Crystal & System & Method & Remark & Result \\
\hline
amorphous HfO$_{2}$ film surface with an areal OH density of 6.7/nm² & (cyclopentadienyl)tris(dimethylamido)hafnium adsorbed on a full inhibitor layer of butylamine (bound by BuNH2 + OH* → C4H10N* + H2O; 4.2 per nm²), at a gas pressure of 10 Pa, in a 1.19 nm² simulation cell & transition-state theory on ωB97M-V//r²SCAN+rVV10 & not checked against measurements; one patch of a glass that a learned potential made; with estimated vibrations & log10 of the equilibrium fractional coverage by the intact molecule at 250 °C, ignoring reactions -6.5 \\
methylated amorphous SiO$_{2}$ with 2.8 Si-CH$_{3}$/nm² and 1.4 OH/nm² (model of SiOCH) & benzotriazole adsorbed, at a gas pressure of 10 Pa, in a 1.45 nm² simulation cell & transition-state theory on optB88-vdW//r²SCAN+rVV10 & not checked against measurements; one patch of a glass that a learned potential made; the slab may have a lower form & log10 of the equilibrium fractional coverage by the intact molecule at 250 °C, ignoring reactions -4.2 \\
clean Ru(0001) & tetrakis(dimethylamido)hafnium adsorbed on a full inhibitor layer of 3-hexyne (bound by hexyne → C6H9* + ½ H2; 3.2 per nm²), less one molecule per cell,, at a gas pressure of 10 Pa, in a 1.57 nm² simulation cell & transition-state theory on rev-vdW-DF2//r²SCAN+rVV10 & not checked against measurements; a better pose may have been missed; with estimated vibrations & log10 of the equilibrium fractional coverage by the intact molecule at 250 °C, ignoring reactions -10.6 \\
clean Mo(110) & MoO2Cl2 adsorbed on a full inhibitor layer of trimethoxy(phenyl)silane (bound by SiPh(OMe)3 → SiC9H13O3* + ½ H2; 1.3 per nm²), at a gas pressure of 10 Pa, in a 1.54 nm² simulation cell & transition-state theory on optB88-vdW//r²SCAN+rVV10 & not checked against measurements; with estimated vibrations & log10 of the equilibrium fractional coverage by the intact molecule at 400 °C, ignoring reactions 0.0 \\
Ru(dmbd)(CO)$_{2}$* on a-TiO$_{2}$ (4.1 OH per nm²), formed via Ru(dmbd)(CO)$_{3}$ → Ru(dmbd)(CO)$_{2}$* + CO & H2 adsorbed, at a gas pressure of 10 Pa, in a 1.46 nm² simulation cell & transition-state theory on r²SCAN+rVV10 & not checked against measurements; one patch of a glass that a learned potential made & log10 of the equilibrium fractional coverage by the intact molecule at 250 °C, ignoring reactions -6.8 \\
amorphous Ta2O5 with 4.7 OH per nm² & tetrakis(dimethylamido)hafnium adsorbed on a full inhibitor layer of bis(dimethylamino)dimethylsilane (bound by SiMe2(NMe2)2 + H* → SiC4H12N* + C2H7N; 3.1 per nm²), less one molecule per cell,, 1.27 nm² cell, gas at 10 Pa & transition-state theory on optB88-vdW//r²SCAN+rVV10 & not checked against measurements; one patch of a glass that a learned potential made; the slab has a lower form; with estimated vibrations & log10 of the equilibrium fractional coverage by the intact molecule at 250 °C, ignoring reactions -5.4 \\
hydroxylated monoclinic ZrO$_{2}$(-111) with 4.5 bridging OH nm⁻² & tetrakis(dimethylamido)hafnium adsorbed on a full inhibitor layer of butanal (bound by butanal + H* → C4H9O*; 3.0 per nm²), less one molecule per cell,, at a gas pressure of 10 Pa, in a 1.33 nm² simulation cell & transition-state theory on optB88-vdW//r²SCAN+rVV10 & not checked against measurements; with estimated vibrations & log10 of the equilibrium fractional coverage by the intact molecule at 250 °C, ignoring reactions -2.7 \\
clean W(110) & bis(tert-butylimido)bis(dimethylamido)molybdenum adsorbed on a full inhibitor layer of trimethoxy(propyl)silane (bound by Si(nPr)(OMe)3 → SiC5H13O2* + CH2O* + ½ H2; 2.0 per nm²), at a gas pressure of 10 Pa, in a 1.48 nm² simulation cell & transition-state theory on rev-vdW-DF2//r²SCAN+rVV10 & not checked against measurements; with estimated vibrations & log10 of the equilibrium fractional coverage by the intact molecule at 250 °C, ignoring reactions -9.4 \\
amorphous Al2O3 with 7.2 OH per nm² & bis(tert-butylimido)bis(dimethylamido)molybdenum adsorbed on a full inhibitor layer of ethanol (bound by EtOH + OH* → C2H5O* + H2O; 5.4 per nm²), less one molecule per cell,, 1.11 nm² cell, gas at 10 Pa & transition-state theory on r²SCAN+rVV10 & not checked against measurements; crowded by its periodic images; one patch of a glass that a learned potential made; the slab has a lower form; with estimated vibrations & log10 of the equilibrium fractional coverage by the intact molecule at 250 °C, ignoring reactions -7.0 \\
bare C54-TiSi2(001) & tetrakis(dimethylamido)hafnium adsorbed on a full inhibitor layer of pyridine (bound by pyridine → C5H4N* + H*; 3.8 per nm²), less one molecule per cell,, 1.57 nm² cell, gas at 10 Pa & transition-state theory on rev-vdW-DF2//r²SCAN+rVV10 & not checked against measurements; the slab has a lower form; with estimated vibrations & log10 of the equilibrium fractional coverage by the intact molecule at 250 °C, ignoring reactions -8.1 \\
amorphous Si$_{3}$N$_{4}$, surface groups: 4.3 NH$_{2}$/nm² + 4.3 NH/nm² & dicarbonyl(methylcyclopentadienyl)(nitrosyl)molybdenum adsorbed on a full inhibitor layer of acetylacetone (enol) (bound by Hacac + NH2* → C5H7O2* + NH3; 3.4 per nm²), at a gas pressure of 10 Pa, in a 1.16 nm² simulation cell & transition-state theory on r²SCAN+rVV10 & not checked against measurements; one patch of a glass that a learned potential made; the slab has a lower form; with estimated vibrations & log10 of the equilibrium fractional coverage by the intact molecule at 250 °C, ignoring reactions -8.6 \\
bare Cu(111) & tricarbonyl(2,3-dimethylbutadiene)ruthenium adsorbed on a full inhibitor layer of pyridine (bound by pyridine → C5H4N* + ½ H2; 4.7 per nm²), less one molecule per cell,, 1.48 nm² cell, gas at 10 Pa & transition-state theory on optB88-vdW//r²SCAN+rVV10 & not checked against measurements; with estimated vibrations & log10 of the equilibrium fractional coverage by the intact molecule at 250 °C, ignoring reactions -4.9 \\
native oxide of molybdenum, modeled as amorphous MoO$_{3}$ with 4.1 OH per nm² & MoO2Cl2 adsorbed on a full inhibitor layer of 3-hexyne (bound by hexyne + H* → C6H11*; 2.7 per nm²), at a gas pressure of 10 Pa, in a 1.46 nm² simulation cell & transition-state theory on rev-vdW-DF2//r²SCAN+rVV10 & not checked against measurements; one patch of a glass that a learned potential made; with estimated vibrations & log10 of the equilibrium fractional coverage by the intact molecule at 400 °C, ignoring reactions -10.1 \\
Si(100)-(2×1):H with one H per dimer atom & tricarbonyl(trimethylenemethane)ruthenium adsorbed, at a gas pressure of 10 Pa, in a 1.18 nm² simulation cell & transition-state theory on optB88-vdW//r²SCAN+rVV10 & not checked against measurements & log10 of the equilibrium fractional coverage by the intact molecule at 250 °C, ignoring reactions -8.8 \\
clean TiN(100) surface & bis(ethylcyclopentadienyl)ruthenium adsorbed on a full inhibitor layer of 1,2,4-triazole (bound by triazole → C2H2N3* + ½ H2; 5.6 per nm²), less one molecule per cell,, at a gas pressure of 10 Pa, in a 1.78 nm² simulation cell & transition-state theory on r²SCAN+rVV10 & not checked against measurements; with estimated vibrations & log10 of the equilibrium fractional coverage by the intact molecule at 250 °C, ignoring reactions -6.3 \\